Simulation summary

ScAgTe2 (P3m1) by DFT-HSE06 → theoretical Eg 1.3 eV